{"formula": "O-vacancy defect in an a-In-Sb-O film composition of In:Sb = 5:1 (atomic)", "case": "averaged over sites, E_F = CBM, ½O₂ reference", "xc": "DD-PBE0", "remark": "a learned potential made the glass; not checked against measurements; some of its traps are shallow in r2SCAN, and may ionise in a larger cell; at some sites another trap is over 1 eV lower", "defect formation energy, q = 0 [eV]": 3.07}
{"formula": "atomic Pt adsorbed on Si-terminated PtSi(011) (axes b < a < c) precovered with 15.8 Si per nm²", "case": "1.58 nm² cell", "xc": "rev-vdW-DF2", "remark": "this method missed its lab check on clean surfaces; the surface itself rearranges; the search may have missed a lower arrangement of the layer", "formation energy with respect to Pt(s) [eV]": -0.92, "ΔΔE_ads vs. clean surface (positive = weaker binding) [eV]": -1.43}
{"formula": "extra oxygen atom in an interstitial position near the SiO₂/SiC(112̄0) boundary (4H polytype)", "case": "7.4 Å into the 4H-SiC from interface 2, bonded to 1 C + 2 Si at charge +2, bonded to 4 Si at charge -2, Fermi level at the VBM of 4H-SiC, against O2 molecules", "xc": "hybrid DFT (HSE06)", "remark": "one site in one model; not checked against measurements", "formation energy (q = +2) [eV]": 1.06, "formation energy (q = +1) [eV]": 0.77, "formation energy (q = 0) [eV]": 1.03, "formation energy (q = -1) [eV]": 4.54}
{"formula": "interstitial H near the interface of ZrO2/SiO2 on Si(001)", "case": "2.7 Å into the amorphous SiO2 from interface 3, the second interface of SiO2 with ZrO2, bonded to 1 O at charge +1, bonded to 1 Si at charge -1, Fermi level at the VBM of Si, against H2 molecules", "xc": "hybrid DFT (HSE06)", "remark": "one site in one model; not checked against measurements", "formation energy (q = +1) [eV]": -0.14}
{"formula": "N_O in the vicinity of the SiO₂/Si₃N₄ heterointerface", "case": "1.4 Å into the amorphous SiO2 from interface 2, at a site bonded to 2 Si, Fermi level at the VBM of amorphous Si3N4, against N2 molecules and O2 molecules", "xc": "hybrid DFT (HSE06)", "remark": "one site in one model; not checked against measurements", "formation energy (q = +1) [eV]": 4.84, "formation energy (q = 0) [eV]": 5.05, "formation energy (q = -1) [eV]": 6.29}
{"formula": "Rh(cyclo[C(CHCH3)CHCHCHCH])(cod) adsorbed on Rh(100)", "case": "cod: 1,5-cyclooctadiene", "xc": "RPBE//rev-vdW-DF2", "remark": "the same calculation in rev-vdW-DF2 missed its lab check; an adsorbate's ring lies on the surface, and has nearly left its metal; some starts fell apart, so it may be short-lived", "E_form (ref. Rh(s), CH₄(g), H₂(g)) [eV]": 17.35}
{"formula": "atomic H adsorbed on Si-terminated tetragonal MoSi2(112) precovered with 1.8 C6H6 per nm²", "case": "1.65 nm² cell", "xc": "RPBE//rev-vdW-DF2", "remark": "the same calculation in rev-vdW-DF2 missed its lab check on clean surfaces; an adsorbed state may be short-lived", "E_form (ref. H₂(g)) [eV]": -0.29}
{"formula": "interstitial H near the interface of amorphous ZrO2 on amorphous Al2O3", "case": "5.8 Å into the amorphous ZrO2 from interface 2, bonded to 1 O at charge +1, bonded to 2 Zr at charge -1, Fermi level at the VBM of amorphous ZrO2, against H2 molecules", "xc": "hybrid DFT (HSE06)", "remark": "one site in one model; its depth differs with its charge; not checked against measurements", "formation energy (q = +1) [eV]": -3.65}
{"formula": "V_Ga near the SiO₂/GaN(11̄00) interface", "case": "6.3 Å into the GaN from interface 1, at a site bonded to 4 N, Fermi level at the VBM of GaN, against α-Ga", "xc": "hybrid DFT (HSE06)", "remark": "one site in one model; the defect moves or rebonds away from this site; a hybrid's energy for a metal is a doubtful reference; not checked against measurements", "formation energy (q = +4) [eV]": 5.21, "formation energy (q = +3) [eV]": 5.20, "formation energy (q = +2) [eV]": 6.11}
{"formula": "COOH adsorbed on Ru(0001) precovered with 5.9 CH3 per nm²", "case": "1.02 nm² cell", "xc": "r2SCAN+rVV10//rev-vdW-DF2", "remark": "the same calculation in rev-vdW-DF2 missed its lab check on clean surfaces", "formation energy relative to H₂O(g), CH₄(g) and H₂(g) [eV]": 1.15, "ΔΔE_ads vs. clean surface (positive = weaker binding) [eV]": 0.05}
{"formula": "V_Ga near the HfO₂/GaN(0001) interface", "case": "0.9 Å into the GaN from interface 1, the Ga face, (0001), of GaN against HfO2, at a site bonded to 3 N + 1 O, Fermi level at the VBM of GaN, against α-Ga", "xc": "hybrid DFT (HSE06)", "remark": "one site in one model; the defect moves or rebonds away from this site; includes a wider rearrangement of the stack; not converged with the cell's size; a hybrid's energy for a metal is a doubtful reference; not checked against measurements", "formation energy (q = +4) [eV]": -0.17, "formation energy (q = +3) [eV]": 0.62, "formation energy (q = +1) [eV]": 4.36}
{"formula": "SiH₂Cl adsorbed on Si-terminated IrSi(011) (axes b < a < c) precovered with 8.9 Cl per nm²", "case": "surface cell area 1.57 nm²", "xc": "r2SCAN+rVV10//rev-vdW-DF2", "remark": "the same calculation in rev-vdW-DF2 missed its lab check on clean surfaces; the layer rearranges into a higher form than its reference, and a lower one may exist", "formation energy relative to SiH₄(g), HCl(g) and H₂(g) [eV]": -1.66, "ΔΔE_ads vs. clean surface (positive = weaker binding) [eV]": 1.04}
{"formula": "Ag interstitial near the amorphous HfO₂/amorphous InGaZn₄O₇ interface", "case": "3.7 Å into the amorphous InGaZn4O7 from interface 2, bonded to 4 O at charge +5, bonded to 3 O + 3 Zn at charge +1, Fermi level at the VBM of amorphous InGaZn4O7, against fcc Ag", "xc": "hybrid DFT (HSE06)", "remark": "one site in one model; includes a wider rearrangement of the stack; the defect moves or rebonds away from this site; not converged with the cell's size; its depth differs with its charge; a hybrid's energy for a metal is a doubtful reference; not checked against measurements", "formation energy (q = +5) [eV]": -5.06}
{"formula": "Cu(C₂H₄) on η2-CuAl(001) with mixed Al/Cu termination (cell axes ordered b < c < a)", "xc": "r2SCAN+rVV10//rev-vdW-DF2", "remark": "the same calculation in rev-vdW-DF2 missed its lab check", "E_form (ref. Cu(s), CH₄(g), H₂(g)) [eV]": 1.88}
{"formula": "an O vacancy near the interface of amorphous Al2O3 on monolayer MoS2", "case": "6.2 Å into the amorphous Al2O3 from interface 1, at a site bonded to 3 Al, Fermi level at the VBM of monolayer MoS2, against O2 molecules", "xc": "r2SCAN+rVV10", "remark": "one site in one model; not checked against measurements", "formation energy (q = +1) [eV]": 4.96, "formation energy (q = 0) [eV]": 7.20}
{"formula": "SiH3SiH2 adsorbed on Si-terminated tetragonal WSi2(112) precovered with 8.0 Cl per nm²", "case": "1.24 nm² cell", "xc": "optB88-vdW//rev-vdW-DF2", "remark": "the same calculation in rev-vdW-DF2 missed its lab check on clean surfaces; the surface itself rearranges; the layer rearranges into a higher form than its reference, and a lower one may exist; the layer has a lower arrangement that the search missed; may include a further rebuilding of the surface", "formation energy referenced to gas-phase SiH₄ and H₂ [eV]": 0.17, "ΔΔE_ads vs. clean surface (positive = weaker binding) [eV]": 1.15}
{"formula": "O interstitial near the amorphous Al₂O₃/amorphous In₃GaZn₂O₈ interface", "case": "2.4 Å into the amorphous In3GaZn2O8 from interface 1, bonded to 2 Ga + 1 O at charge +2, bonded to 2 Ga + 1 Zn at charge -2, Fermi level at the VBM of amorphous In3GaZn2O8, against O2 molecules", "xc": "hybrid DFT (HSE06)", "remark": "one site in one model; not converged with the cell's size; its depth differs with its charge; not checked against measurements", "formation energy (q = -2) [eV]": 4.43}
{"formula": "Si vacancy close to the SiO₂/strained Si₀.₇₅Ge₀.₂₅(001) interface (in-plane lattice constant of Si)", "case": "distance 3.5 Å into Si₀.₇₅Ge₀.₂₅ from interface 1, 1 Ge + 3 Si coordinated site, E_F at VBM of Si₀.₇₅Ge₀.₂₅, elemental Si reference", "xc": "DFT (r2SCAN)", "remark": "one site in one model; the defect moves or rebonds away from this site; not checked against measurements", "formation energy (q = +2) [eV]": 4.32}
{"formula": "O interstitial near the amorphous La₂O₃/amorphous SiO₂ interface", "case": "5.3 Å into amorphous La₂O₃ from interface 1, bonded to 3 La + 1 O at charge +2 and to 4 La at charge -2, E_F at the VBM of amorphous La₂O₃, vs O₂ molecules", "xc": "DFT (r2SCAN)", "remark": "one site in one model; not checked against measurements", "formation energy (q = +2) [eV]": -1.62, "formation energy (q = +1) [eV]": -0.53, "formation energy (q = 0) [eV]": -0.39}
{"formula": "interstitial O near the interface of amorphous Al2O3 on amorphous InGa3Zn2O8", "case": "0.2 Å into the amorphous InGa3Zn2O8 from interface 1, bonded to 1 O at charge +2, bonded to 2 Ga + 2 Zn at charge -2, Fermi level at the VBM of amorphous InGa3Zn2O8, against O2 molecules", "xc": "HISS", "remark": "one site in one model; its depth differs with its charge; not checked against measurements", "formation energy (q = -1) [eV]": 3.84, "formation energy (q = -2) [eV]": 6.03}
{"formula": "interface-adjacent In vacancy in the Al₂O₃/In₀.₅Ga₀.₅As(001) heterostructure with a cation-terminated In₀.₅Ga₀.₅As surface", "case": "9.3 Å into the In0.5Ga0.5As from interface 2, the lower cation-terminated (001) face of In0.5Ga0.5As against Al2O3, at a site bonded to 4 As, Fermi level at the VBM of In0.5Ga0.5As, against tetragonal In", "xc": "hybrid DFT (HSE06)", "remark": "one site in one model; a hybrid's energy for a metal is a doubtful reference; not checked against measurements", "formation energy (q = -1) [eV]": 3.89, "formation energy (q = -2) [eV]": 4.24, "formation energy (q = -3) [eV]": 4.88}
{"formula": "Cu(P(CH3)3)Cp adsorbed on Cu(111)", "xc": "RPBE//rev-vdW-DF2", "remark": "the same calculation in rev-vdW-DF2 missed its lab check", "formation energy (against Cu(P(CH3)3)Cp(g)) [eV]": 0.12}
{"formula": "interstitial O in the Si₂N₂O/Si(001) interface region", "case": "0.3 Å deep on the Si side of interface 2, 2 Si bonds for q = 0, 2 Si bonds for q = -2, E_F = E_VBM(Si), μ from O₂ molecules", "xc": "DFT (r2SCAN)", "remark": "one site in one model; the defect moves or rebonds away from this site; not checked against measurements", "formation energy (q = -2) [eV]": -1.17}
{"formula": "W vacancy near the amorphous HfO₂/monolayer WSe₂ interface", "case": "3.2 Å into the monolayer WSe2 from interface 1, at a site bonded to 6 Se, Fermi level at the VBM of monolayer WSe2, against bcc W", "xc": "HISS", "remark": "one site in one model; the defect moves or rebonds away from this site; not converged with the cell's size; a hybrid's energy for a metal is a doubtful reference; not checked against measurements", "formation energy (q = +3) [eV]": 4.68}